SevenNet-l3i5 (machine-learned potential) predicts that GeNiRu3Si3 (Pm) has a polycrystalline shear modulus in the Voigt-Reuss-Hill approximation of 66.01 GPa, a VRH Young's modulus of 177.5 GPa, a Poisson's ratio νH in the Hill approximation of 0.345, a polycrystalline longitudinal elastic wave velocity vl of 5.965 km/s, a vt (polycrystal) of 2.903 km/s and a Debye temperature (elastic) of 405.3 K.
AM05 gives a sheet of MoTiSe4 (on the lattice of HfTiSe4) a N(E) within ~0.2 eV of EF of 0.751 states/eV per atom, a near-EF spin polarization of -1.14 % and a largest atomic spin magnetic moment of 0.177 Bohr magnetons.